Calculations on an N atom (bonded to H, and to O and 2 Hf of the surface) of intact adsorbed NH on a-HfO₂ with OH coverage of 6.7 nm⁻² (0.84 nm⁻² coverage) with PBEsol ΔSCF on r2SCAN+rVV10 geometries (remark: not checked against measurements; one small patch, and a learned potential made the glass; a bond of the surface opens) yield a N 1s binding energy shift relative to N bonded to 3 H in gas-phase NH₃ of -2.03 eV.
With r2SCAN ΔSCF on r2SCAN+rVV10 geometries, we obtain for an N atom (in C16H41N4Ta; bonded to H, 2 C and Ta; donating an H bond to O) of reacted Ta(NtBu)(NEt2)3 (turned into C16H41N4Ta (with H2 from the slab, on O)) on a-Al₂O₃ with OH coverage of 7.2 nm⁻² (0.45 nm⁻² coverage) (remark: not checked against measurements; one small patch, and a learned potential made the glass; the surface is metastable, as it has a lower form; other products may be lower) a N 1s core-level shift relative to N bonded to 2 C and Ta in gas-phase Ta(NtBu)(NEt2)3 of 1.39 eV, an initial-state part of the N 1s shift (relative to N bonded to 2 C and Ta in gaseous Ta(NtBu)(NEt2)3) of 1.60 eV and a final-state (screening) part of the N 1s shift (relative to N bonded to 2 C and Ta in gaseous Ta(NtBu)(NEt2)3) of -0.21 eV.